Computed values

crystal	case	functional	remark	shift of the highest occupied level from its position in the polar Pca2_1 film, using anion alignment [eV]	conduction band edge relative to that of the polar Pca21 film, with levels aligned at the anions [eV]
antipolar orthorhombic (Pbca) HfO2 with Nd on 6.25% of the cation sites and compensating vacancies on 1.56% of the O sites	clamped to the polar phase's (111) plane at 0% biaxial strain, in its own lowest orientation, one quasi-random Hf30Nd2O63 cell	HSE06 on r²SCAN+rVV10 geometries	not checked against measurements; 4f levels left out	-0.08	0.09
nonpolar orthorhombic Pbcn polymorph of Hf₀.₅Zr₀.₅O₂	on a (101) polar-phase template at +3% epitaxial strain, in its own energetically favored orientation, one Hf₁₆Zr₁₆O₆₄ quasirandom configuration	HSE06 on r²SCAN+rVV10 geometries	not checked against measurements	-0.47	0.29
polar orthorhombic (Pca21) Hf0.5Zr0.5O2 with Ba on 6.25% of the cation sites and compensating vacancies on 3.12% of the O sites	clamped to the polar phase's (111) plane at 0% biaxial strain, in its own lowest orientation, one quasi-random Hf15Zr15Ba2O62 cell	HSE06 on r²SCAN+rVV10 geometries	not checked against measurements	0.00	0.00
tetragonal (P42/nmc) Hf0.5Zr0.5O2 with Sr on 3.12% of the cation sites and compensating vacancies on 1.56% of the O sites	clamped to the polar phase's (111) plane at -2% biaxial strain, in its own lowest orientation, one quasi-random Zr16Hf15SrO63 cell	HSE06 on r²SCAN+rVV10 geometries	not checked against measurements; the tetragonal cell is distorted, and is tetragonal only on average	0.03	0.29
ZrO₂, tetragonal, S.G. P42/nmc, 12.5% of cation sites occupied by Ti	on a (001) polar-phase template at -2% epitaxial strain, in its own energetically favored orientation, one Zr₂₈Ti₄O₆₄ quasirandom configuration	HSE06 on r²SCAN+rVV10 geometries	not checked against measurements	-0.10	0.09
anion-doped polar o-Hf₀.₅Zr₀.₅O₂ with 3.12% of the anion sites occupied by N and 1.56% of the O sites vacant as charge compensation	on a (111) polar-phase template at +2% epitaxial strain, in its own energetically favored orientation, one Hf₁₆Zr₁₆O₆₁N₂ quasirandom configuration	HSE06 on r²SCAN+rVV10 geometries	not checked against measurements	0.00	0.00
HfO₂ + 12.5 at.% Sc (cation basis), orthorhombic Pbca, antipolar, with 3.12% of O sites empty to balance the dopant charge	on a (001) polar-phase template at -2% epitaxial strain, in its own energetically favored orientation, one Hf₂₈Sc₄O₆₂ quasirandom configuration	HSE06 on r²SCAN+rVV10 geometries	not checked against measurements	-0.16	-0.20
tetragonal (P42/nmc) ZrO2 with Er on 6.25% of the cation sites and compensating vacancies on 1.56% of the O sites	clamped to the polar phase's (001) plane at +2% biaxial strain, in its own lowest orientation, one quasi-random Zr30Er2O63 cell	HSE06 on r²SCAN+rVV10 geometries	not checked against measurements; the tetragonal cell is distorted, and is tetragonal only on average; 4f levels left out	-0.07	0.70
monoclinic P21/c ZrO₂ co-doped with Al (6.25%) and Ta (6.25%) on the cation sublattice	on a (001) polar-phase template at 0% epitaxial strain, in its own energetically favored orientation, one Zr₂₈Al₂Ta₂O₆₄ quasirandom configuration	HSE06 on r²SCAN+rVV10 geometries	not checked against measurements	-0.05	-0.23
P42/nmc Hf₀.₅Zr₀.₅O₂ containing 3.12% uncompensated V_O per O site	on a (001) polar-phase template at -2% epitaxial strain, in its own energetically favored orientation, one Hf₁₆Zr₁₆O₆₂ quasirandom configuration	HSE06 on r²SCAN+rVV10 geometries	not checked against measurements	0.50	0.01